Simulation summary

## RuAl with 1.5% Au substituted for Ru
VASP (PBEsol), unrelaxed results
APB energy on the glide plane: 1049 mJ/m²
γ_APB (cross-slip plane): 1361 mJ/m²
relative lattice constant change Δa/a due to the solute: 0.112 %

## Al₃Li with 3.2% Be substituted for Li
VASP (PBEsol), unrelaxed results
APB energy on the glide plane: 104 mJ/m²
γ_APB (cross-slip plane): 120 mJ/m²
relative lattice constant change Δa/a due to the solute: -0.439 %

## Ni3Ge with 6% V for Ge
PBE results
APB energy on the glide plane: 408 mJ/m²
γ_APB (cross-slip plane): 301 mJ/m²
relative lattice constant change Δa/a due to the solute: -0.158 %
site-exchange energy: 2.06 eV

## Ni₃Ga with 6% Si substituted for Ga
Our DFT code (PBE) results
APB energy on the glide plane: 114 mJ/m²
γ_APB (cross-slip plane): 36 mJ/m²
relative lattice constant change Δa/a due to the solute: -0.513 %